Simulation summary

* reaction HfCp(NH)* + H* → Hf(NH)* + CpH* on Hf/N-terminated HfN(100): RPBE//rev-vdW-DF2 (remark: this method puts whole depositions too far uphill) energy of reaction with all species adsorbed separately 1.95 eV
* gaseous SbH2I, name: dihydridoiodoantimony: G0W0@ωB97X-D3(BJ)//ωB97X-D3(BJ) (remark: not checked against measurements) binding energy of occupied level 2, counted from the highest, with levels of like energy grouped 9.8 eV, binding energy of occupied level 3, counted from the highest, with levels of like energy grouped 10.6 eV, binding energy of occupied level 4, counted from the highest, with levels of like energy grouped 11.9 eV, binding energy of occupied level 5, counted from the highest, with levels of like energy grouped 12.8 eV, binding energy of occupied level 6, counted from the highest, with levels of like energy grouped 18.3 eV, binding energy of occupied level 7, counted from the highest, with levels of like energy grouped 21.4 eV
* gas-phase reaction between OsO₄ and CH₃OH yielding the addition product OsO₃(CH₃O)(OH): ωB97M-V//ωB97X-D3(BJ) (remark: not checked against measurements) ΔH‡(298 K) relative to separated reactants on the singlet surface 99.3 kJ/mol
* Ge(100)-(2×1) with the dangling bond of each dimer atom saturated by H, band of the Hf-N stretch of N bonded to two C and Hf (mixed with the N-C stretch of CH2 bonded to C and N; the lower in wavenumber of 2 such; one mode per cell) at the reacting site after the step Ge-H* + Hf(NEtMe)4 → Ge-Hf(NEtMe)3* + HNEtMe, 1.3 nm² cell: rev-vdW-DF2 (remark: not checked against measurements; the product may have lower forms) infrared intensity per cell for polarization perpendicular to the surface 0.1 km/mol
* rutile TiO2 in P42/mnm, Ga on Ti's site next to interstitial H, charge 0, atom: O with 1 H at 0.98 Å, 1 Ga at 2.03 Å and 2 Ti at 2.13 to 2.14 Å, 1.0 Å from the defect: r²SCAN ΔSCF (remark: such values missed their lab check) O 1s binding energy shift with respect to the pristine bulk 1.77 eV, initial-state contribution to the O 1s core-level shift relative to the perfect crystal 0.77 eV, final-state relaxation contribution to the O 1s BE shift from the perfect-lattice value 1.00 eV
* aqueous conversion of [Bi(C2H3O2)(OH)(H2O)4]⁺ (pentagonal pyramidal, singlet, ligand bound by 1 carboxyl O) to [Bi(C2H3O2)(OH)(H2O)2]⁺ (square pyramidal, singlet, ligand bound by 2 carboxyl O), balanced by liquid water; ligand, in any protonation state: acetate: LC-ωPBE-D3(BJ)/SMD//B3LYP-D4 with no outer waters (remark: not checked against measurements) standard Gibbs free energy change at 25 °C -15.1 kJ/mol
* α-cristobalite SiO₂(101) slab with single (Q3) silanols at a coverage of 4.9 nm⁻², Cl atom (in ClHO2V; bonded to V) of the adsorbed product of the step O-VOCl2* + H2O → O-VOCl(OH)* + HCl (earlier: VOCl3 binds at O-H and loses Cl as HCl), coverage 0.61 per nm²: PBEsol ΔSCF on r²SCAN+rVV10 geometries (remark: its lab check passed, but had no case like this; the product may have lower forms) Cl 2p3/2 binding energy (referenced to the vacuum level of the adsorbate-free surface, calibrated to one measured line) 205.08 eV
* a-InGaO (In:Ga = 1:2), O atom (neighbours Ga at 1.87 Å (which has 5 O), Ga at 1.88 Å (5 O), In at 2.07 Å (6 O); 3.24 Å from the defect) at an O vacancy holding one H (charge +1; as H on metal; the missing O was bonded to 2 In and 1 Ga; nearest metals Ga at 1.9 Å, In at 2.7 Å, Ga at 3.0 Å, Ga at 3.2 Å and In at 3.2 Å): HSE06 ΔSCF on r²SCAN geometries (remark: not checked against measurements; a learned potential made the glass; without the cell's charged background, about 0.2 eV higher per unit of positive charge) oxygen 1s core-level binding energy minus its mean value in the film without defects -1.02 eV